compound; symmetry; case; experiment; method; remark; result
ordered Ga0.2Al0.8P0.4As0.6; R3m, no. 160; (11-20) slab, 5.9 Å film; -; HSE06; -; surface energy 0.90 J/m²
Sc5SbTe5; P-1, no. 2; point defect Te_{Sc}^0 (site 2 of 3), 33-atom cell; -; r²SCAN; -; density of states within about 0.4 eV of the Fermi level 0.272 states/eV per atom
ZrPdSi; P-62m; (10-10) surface, 11.4 Å film; -; PBEsol; -; density of states within about 0.2 eV of the Fermi level 0.653 states/eV per atom
LaRuGe3; I4mm; (100) surface, 8.8 Å film; -; HSE03+SOC; -; work function 4.06 eV
CoNi5Cu10; Cmmm; -; -; PET-OMat-S (machine-learned potential); -; volume 11.4 Å³ per atom
Rh14CuAl; P4/mmm; -; -; vdW-DF3-opt1; -; density of states within about 0.4 eV of the Fermi level 1.308 states/eV per atom
Y2PdGe2; P4/mbm, no. 127; (100) slab, 10.1 Å film; -; r²SCAN; -; surface energy 1.28 J/m²
RuCo6; R-3, no. 148; -; -; HSE06; doubtful: it includes the strain energy of another functional's geometry; formation energy -0.10 eV per atom
Y2Ti2Ga2B; C2/m; -; -; PBEsol; -; volume 19.4 Å³ per atom
GeTe; P3m1; sheet, 1 layer; GeTe (R3m): electron affinity 4.2 eV (2e+20 carriers per cm³, from Al-Al2O3-GeTe junction, tunnelling); optB86b-vdW; doubtful; electron affinity 3.72 eV
CuCdAlTe3; Cm; -; -; PET-OMat-S (machine-learned potential); -; volume 30.5 Å³ per atom
ordered Mg0.2Cd0.8S; I-4m2, no. 119; -; -; TASK; -; "calculated widest gap near the Fermi level 3.054 eV; calculated gap between filled and empty levels 3.054 eV"
Al2C; P-3m1, no. 164; (11-20) slab, 7.7 Å film; -; MVS; -; density of states within about 0.2 eV of the Fermi level 0.174 states/eV per atom
MgBrAt; C2/m, no. 12; two-dimensional (2D) nanosheet, 2 layers; -; HSEsol; -; calculated band gap 3.66 eV
SnPt3S4Se4; P-3m1, no. 164; point defect Pt_{S}^0 (site 1 of 2), 36-atom cell; -; DD-RSH-CAM; -; "calculated widest gap near the Fermi level 0.833 eV; calculated gap between filled and empty levels 0.833 eV"
Ba2P; Fd-3m; (001) surface, 6.6 Å film; -; PBEsol+D3(BJ)-ATM; -; surface energy 0.45 J/m²
Nb2VC2; C2/m, no. 12; -; -; HSE06; doubtful: it includes the strain energy of another functional's geometry; formation energy -0.69 eV per atom
Hf2N2Se; Immm, no. 71; (100) slab, 7.1 Å film; -; r²SCAN; -; "mean distance to the nearest neighbour 2.121 Å; distance between the film's outermost nuclei 5.368 Å; shortest distance between two atoms 1.946 Å"
3R-copper aluminum oxide; -; point defect Rh_{Al}, 1 in 7; -; HSE06; doubtful: it includes the strain energy of another functional's geometry; substitution energy 5.44 eV
CaIrP; I41md, no. 109; -; -; r²SCAN; -; formation energy -1.07 eV per atom
Mg2Al4Ti2SO11; P1, no. 1; far pair; -; r²SCAN; -; interaction energy of the pair (negative for attraction) -0.294 eV
ordered Pt3Ge1.5Si0.5; Amm2, no. 38; (010) slab, 7.0 Å film; -; r²SCAN; -; density of states within about 0.2 eV of the Fermi level 0.466 states/eV per atom
ZrMoZn4; F-43m, no. 216; point defect Zr_{Zn}^0, 24-atom cell, from the pure elements; -; r²SCAN; -; formation energy 1.41 eV
Cs2Rb2OBr2; I4/mmm, no. 139; point defect S_{O}, 1 in 5; -; r²SCAN; -; "calculated widest gap near the Fermi level 1.326 eV; calculated gap between filled and empty levels 1.326 eV"